Simulation summary

When an O atom (bonded to 1 In, 1 Ga and 2 Zn; to 1 In, 1 Ga and 1 Zn without the defect; 3.44 Å from the defect) at an O vacancy (charge 0; the missing O was bonded to 3 In and 1 Zn; nearest metals Zn at 1.6 Å, In at 2.0 Å, In at 2.3 Å, In at 2.5 Å and Zn at 3.0 Å) in InGaZnO4 (amorphous) is calculated with DFT (r2SCAN) (remark: such values missed their lab check; a learned potential made the glass), the quadrupole coupling C_Q of ¹⁷O is 3.14 MHz and the field-gradient asymmetry η is 0.74.